Simulation summary

Task: estimate the hybrid DFT (HSE06) result for interstitial O near the interface of amorphous Al2O3 on amorphous SiO2 (5.5 Å into the amorphous SiO2 from interface 1, bonded to 2 Si at charge +1, bonded to 2 Si at charge -2) (remark: one site in one model; the defect moves or rebonds away from this site; not converged with the cell's size; this method missed its lab check; includes rebonding).
Answer: ε_vert(+1→0) − E_VBM(a-Al2O3) 2.61 eV, E(q = 0, geometry of q = +1) − E(q = 0, relaxed geometry) 1.94 eV and ΔQ (+1/0) 5.8 amu^½ Å